Simulation summary

At the PBE level, ScFeO3 (R-3, rhombohedral) (remark: doubtful) shows a directional harmonic mean hole mass ⟨1/mh*⟩⁻¹ of 6.560 mₑ.
At the PBEsol level, M'-LuTaO4 (P2/c, monoclinic) shows a directional harmonic mean hole mass ⟨1/mh*⟩⁻¹ of 1.915 mₑ.
At the LDA level, 10H-ZnS (P63mc) shows a directional harmonic mean hole mass ⟨1/mh*⟩⁻¹ of 0.359 mₑ. Measurements on ZnS (phase not stated) find a hole mass of 0.59 m_e.
At the PBE+D3(BJ) level, GaB5N4P2 (Amm2) (remark: doubtful: the gap is so narrow that the bands may be inverted) shows a directional harmonic mean hole mass ⟨1/mh*⟩⁻¹ of 0.513 mₑ.
According to PBE, GeSi9 (I-4m2, tetragonal) (uniaxial [100] strain of +1.6%) has a directional harmonic mean hole mass ⟨1/mh*⟩⁻¹ of 0.207 mₑ.
At the PBEsol level, MgCd3Zn2Te6 (P3m1, trigonal) shows a directional harmonic mean hole mass ⟨1/mh*⟩⁻¹ of 0.242 mₑ.
According to PBE+D3(BJ), WMoSe3Te (P3m1, trigonal) has a directional harmonic mean hole mass ⟨1/mh*⟩⁻¹ of 1.427 mₑ.
At the PBE level, Rb3Na2Br5 (I4/mmm, tetragonal) (external pressure of 2 GPa) shows a directional harmonic mean hole mass ⟨1/mh*⟩⁻¹ of 1.466 mₑ.
At the r²SCAN level, orthorhombic LaYO3 (Pnma, orthorhombic) (remark: doubtful) shows a directional harmonic mean hole mass ⟨1/mh*⟩⁻¹ of 2.123 mₑ.
According to GFN1-xTB (tight binding), W2Mo2Se7Te (P3m1, trigonal) has a directional harmonic mean hole mass ⟨1/mh*⟩⁻¹ of 0.738 mₑ, a polycrystalline shear modulus in the Voigt-Reuss-Hill approximation of 36.75 GPa, a Hill-averaged Young's modulus of 89.84 GPa, an elastic constant C11 of 160.4 GPa and an elastic constant C12 of 17.49 GPa.
According to TASK, HgZnSn2O6 (R3, rhombohedral) ((0001) biaxial strain, ε = +1.2%) has a directional harmonic mean hole mass ⟨1/mh*⟩⁻¹ of 3.131 mₑ.
According to PBE+D3, Al6Se5S (Cm, monoclinic) has a directional harmonic mean hole mass ⟨1/mh*⟩⁻¹ of 0.449 mₑ.
At the GFN1-xTB (tight binding) level, W2Mo2S3Se5 (Cm, monoclinic) ((100) biaxial strain, ε = +1%) (remark: doubtful) shows a directional harmonic mean hole mass ⟨1/mh*⟩⁻¹ of 1.340 mₑ.
At the r²SCAN level, HfSiC2 (P3m1) (remark: doubtful) shows a directional harmonic mean hole mass ⟨1/mh*⟩⁻¹ of 0.901 mₑ.
According to LDA, GeSi4C5 (I-4m2, tetragonal) (uniaxial [110] strain of +2.4%) (remark: doubtful) has a directional harmonic mean hole mass ⟨1/mh*⟩⁻¹ of 0.481 mₑ.
According to r²SCAN, Cd5S2Se2Te (I-4m2, tetragonal) (remark: doubtful) has a directional harmonic mean hole mass ⟨1/mh*⟩⁻¹ of 0.296 mₑ.